{"formula": "Ca4Ta2O9", "sg": "P21/c", "xc": "r2SCAN meta-GGA", "magnetization M [μ_B/atom]": 0.00}
{"formula": "monoclinic ScIrO4", "sg": "P2_1/c", "xc": "r2SCAN+rVV10", "magnetization M [μ_B/atom]": 0.00}
{"formula": "orthorhombic SrReO4", "sg": "Cmcm", "xc": "HSE06 hybrid DFT", "magnetization M [μ_B/atom]": 0.03}
{"formula": "cubic Co2ScAl3O8", "sg": "P4_332", "xc": "r2SCAN+U", "magnetization M [μ_B/atom]": 0.00}
{"formula": "orthorhombic Mn3As", "sg": "Cmcm", "xc": "r2SCAN meta-GGA", "magnetization M [μ_B/atom]": 0.00}
{"formula": "tetragonal HfGe7Se16", "sg": "P-4", "xc": "r2SCAN+rVV10", "magnetization M [μ_B/atom]": 0.00}
{"formula": "rhombohedral MgHgO2", "sg": "R-3m", "xc": "HSE06 hybrid DFT", "magnetization M [μ_B/atom]": 0.00}
{"formula": "trigonal LiNi16IrO18", "sg": "P312", "xc": "r2SCAN+U", "magnetization M [μ_B/atom]": 0.11}
{"formula": "GeAs4Te7", "sg": "P-3m1", "xc": "r2SCAN+rVV10", "magnetization M [μ_B/atom]": 0.00}
{"formula": "hexagonal Ta2Ge2C", "sg": "P6_3/mmc", "xc": "r2SCAN meta-GGA", "magnetization M [μ_B/atom]": 0.00}
{"formula": "trigonal Ti12Pt2Au4C9", "sg": "P-3m1", "xc": "r2SCAN meta-GGA", "magnetization M [μ_B/atom]": 0.00}
{"formula": "tetragonal V5Cu4", "sg": "I4/mmm", "xc": "r2SCAN meta-GGA", "magnetization M [μ_B/atom]": 0.00}
{"formula": "cubic Tl2Ti2O7", "sg": "Fd-3m", "xc": "r2SCAN+U", "magnetization M [μ_B/atom]": 0.00}
{"formula": "tetragonal In2AlSb3", "sg": "I-4m2", "xc": "r2SCAN+rVV10", "magnetization M [μ_B/atom]": 0.00}
{"formula": "tetragonal PdCu3", "sg": "I4/mmm", "xc": "r2SCAN meta-GGA", "magnetization M [μ_B/atom]": 0.00}
{"formula": "tetragonal Li2SiH6", "sg": "P4_2/mnm", "xc": "r2SCAN meta-GGA", "magnetization M [μ_B/atom]": 0.00}
{"formula": "In2Se3", "sg": "Cmc21", "xc": "r2SCAN meta-GGA", "magnetization M [μ_B/atom]": 0.00}
{"formula": "tetragonal MgAl2GeP4", "sg": "I-4", "xc": "r2SCAN meta-GGA", "magnetization M [μ_B/atom]": 0.00}
{"formula": "trigonal ScHf8Mo4Sn3B20", "sg": "P-3m1", "xc": "r2SCAN meta-GGA", "magnetization M [μ_B/atom]": 0.00}
{"formula": "tetragonal Ac3Ni4Rh2B6C3", "sg": "I4/mmm", "xc": "DFT (PBEsol)", "magnetization M [μ_B/atom]": 0.00}
{"formula": "cubic ScZr3Ru4Te4", "sg": "P-43m", "xc": "r2SCAN meta-GGA", "magnetization M [μ_B/atom]": 0.00}
{"formula": "tetragonal HfZrCN", "sg": "P4/nmm", "xc": "r2SCAN meta-GGA", "magnetization M [μ_B/atom]": 0.00}
{"formula": "tetragonal V8PtSi7As8", "sg": "P-4m2", "xc": "r2SCAN meta-GGA", "remark": "the magnetic order is undecided", "magnetization M [μ_B/atom]": 0.14}
{"formula": "rhombohedral Ga13Al14Ge2As27", "sg": "R3", "xc": "HSEsol", "magnetization M [μ_B/atom]": 0.00}